Computed values

compound, symmetry, system, method, remark, result
tetragonal Ba2SrAu, P4/mmm, "Cs_{Ba}, 1-in-16 replacement", AM05, doubtful: it includes the strain energy of another functional's geometry, energy of substitution 0.87 eV
Heusler ZrCo2Al(110) slab, -, 10.6 Å thick film, rVV10, doubtful, electronic density of states near the Fermi level (within about 0.2 eV) 0.668 states/eV per atom
SrLa5In6, Immm, -, PBEsol, -, electronic density of states near the Fermi level (within about 0.4 eV) 0.764 states/eV per atom
monoclinic In3GaAs2Sb2(100) slab, C2/m, 20.1 Å thick film, r2SCAN-L, -, vacuum work function 4.22 eV
orthorhombic NbMoW2, Imm2, -, MACE-MPA-0 (machine-learned potential), -, GH 119.2 GPa; E_VRH 317.5 GPa; maximum zone-centre phonon frequency ω_max of the modelled cell 250.1 cm-1; enthalpy of mixing ΔH_mix from the Immm end members NbMo3 and NbW3 8.941 meV/atom; Poisson's ratio (Voigt–Reuss–Hill average) 0.331; longitudinal wave velocity of the polycrystalline aggregate 5.790 km s⁻¹
tetragonal AgHg2TlS4, I-42m, -, r2SCAN, -, formation energy per atom -0.24 eV atom⁻¹
Ru4Co4Si3Ge, Pm, -, LDA, doubtful: it includes the strain energy of another functional's geometry, formation energy per atom -0.34 eV atom⁻¹
monoclinic Sc6SiTe5, C2/m, -, r2SCAN, -, lattice parameter a 7.161 Å; cell length b 12.40 Å; unit cell dimension c 7.152 Å; density ρ 5.191 g/cc; ⟨dNN⟩ 2.755 Å; lattice angle β of the conventional cell 109.5 degrees
hexagonal BaCdOPo(11-20) slab, P6_3mc, 8.9 Å thick film, PBEsol, -, specific surface energy 0.29 J m-2
CdZrF6, Fm-3m, "(001) surface, 4.2 Å film", HSE06, -, conduction band minimum below the vacuum level 4.07 eV
K2Na2HgAs2, R-3m, "(11-20) surface, 10.6 Å film", HISS, -, conduction band minimum below the vacuum level 2.22 eV
monoclinic HgC4N2H4Br2, C2/m, "V_{Br}^×, calculated in a cell of 26 atoms", evGW0@r2SCAN, -, computed E_LUMO − E_HOMO 2.098 eV
monoclinic Ca2ScMoO6, C2/m, -, LDA, -, electronic density of states near the Fermi level (within about 0.4 eV) 0.405 states/eV per atom; largest atomic spin magnetic moment 0.000 μ_B
tetragonal HfPd14Ag, P4/mmm, "Hf_{Pd}^× (site 2 of 5), calculated in a cell of 32 atoms", HSE06, doubtful, electronic density of states near the Fermi level (within about 0.4 eV) 0.577 states/eV per atom
trigonal CaZnO2(10-10) slab, P3_121, 6.3 Å thick film, PBEsol+D3(BJ), -, E_vac − E_VBM 4.53 eV
hexagonal Hf3In, P6_3/mmc, -, WC, -, electronic density of states near the Fermi level (within about 0.4 eV) 0.886 states/eV per atom
tetragonal Fe2PdB2, P4/mbm, -, r2SCAN+SOC, -, net spin moment 1.00 μB/atom
tetragonal SrCoRuGe2, I-4m2, -, LDA, doubtful: it includes the strain energy of another functional's geometry, formation energy per atom -0.50 eV atom⁻¹
tetragonal SrLaRu2Ge2, P4mm, "Ru_{La}^×, relative to the pure elements, supercell of 24 atoms", HSE06, doubtful: it includes the strain energy of another functional's geometry, energy of formation 4.28 eV
rhombohedral TiSnPtS6, R3, "two-dimensional (2D) nanosheet, number of layers: 2", HSE06+D3, "doubtful: the cells may differ in a second way, such as a distortion that only some of them made, so their differences needn't come from the stated change", computed minimum direct band gap 1.988 eV
rhombohedral Ca4Zn2Al(10-11) slab, R-3m, 8.7 Å thick film, HSE06, -, electronic density of states near the Fermi level (within about 0.2 eV) 0.569 states/eV per atom
tetragonal Hf3Au5(110) slab, P4/mmm, 7.4 Å thick film, PBEsol, -, specific surface energy 1.47 J m-2
orthorhombic Zn2HgS3, Cmc2_1, -, PET-OMat-S (machine-learned potential), -, average volume per atom 22.2 Å³ per atom
tetragonal Ir3Rh5(110) slab, P4/mmm, 7.6 Å thick film, HISS, -, computed E_gap 0.00 eV
tetragonal YCo2BGe(100) slab, I4mm, 7.4 Å thick film, MACE-MPA-0 (machine-learned potential), -, specific surface energy 1.79 J m-2
tetragonal ScRhCu2, P4/mmm, "Ru_{Rh}, 1-in-8 replacement", PET-OMat-S (machine-learned potential), -, energy of substitution 0.94 eV
PbO2, Pnma, -, MS-B86bl, "doubtful: the average over energy may be far from the value at the Fermi level itself, and can even change the other way", electronic density of states near the Fermi level (within about 0.4 eV) 0.590 states/eV per atom
La3MnGaS7, P63, "Se substituting for S (site 1 of 3), 1 in 14", PBEsol, not the ground state, energy of substitution 0.51 eV
orthorhombic Cd4HgSSe4(100) slab, Imm2, 6.4 Å thick film, HISS, -, conduction band minimum below the vacuum level 4.02 eV
tetragonal Sc2RuBi(110) slab, P4/mmm, 6.9 Å thick film, PBEsol, doubtful, electronic density of states near the Fermi level (within about 0.2 eV) 0.756 states/eV per atom
orthorhombic LaHfCo10, Pmmm, "La_{i}^×, relative to the pure elements, supercell of 24 atoms", r2SCAN, -, energy of formation 4.45 eV
La3Co2Ni4, C2/m, -, PET-OMat-S (machine-learned potential), -, average volume per atom 19.0 Å³ per atom